Computed values

Crystal & System & Method & Remark & Result \\
\hline
CH3C(CH3)O adsorbed on Al-terminated γ-TiAl(110) & - & rev-vdW-DF2 & - & change in zero-point energy upon adsorption 0.02 eV; Bader net charge Q$_{ads}$ -1.62 e; adsorption-induced work function shift Δφ for a surface area of 1.37 nm² per adsorbate -0.34 eV; largest harmonic frequency of the adsorbed species 2992 1/cm \\
Ga-doped tetragonal (P42/nmc) ZrO$_2$ with Ga on 6.25% of cation sites and compensating vacancies on 1.56% of O sites & film constrained in plane to the (001) net of the polar phase, biaxially strained by -3%, own lowest-energy orientation, alloy modeled by one Zr$_{30}$Ga$_2$O$_{63}$ SQS & DFT-LDA & the same calculation in r2SCAN+rVV10 missed its lab check & mean static dielectric constant at fixed strain 32.6; static ε$_{33}$^S/ε$_0$ (axis 3 along both the film normal and the fourfold axis) 19.9; smallest eigenvalue of the static ε$_r$ tensor at zero strain change 19.9; median principal value of the static relative permittivity tensor, constant strain 35.8; highest principal static k value at fixed strain 42.0 \\